DFT results

r2SCAN molecular dynamics predicts that the recoil ejection of F from the surface of hydroxylated α-Al2O3(0001), with 15.3 bridging OH per nm², then modified (added HF: 0.7 per nm²) (kick along the outward normal to the F atom, which has 2 F-Al bonds to the surface and lies 3.22 Å below the highest atom, 1.37 nm² cell at 0 K) (remark: not checked against measurements; it probably comes clear as an ion, and the cost of making it neutral is counted) has an estimated kinetic energy remaining in the outward motion of F once free of the surface, given a recoil of 9.583 eV of 0.11 eV.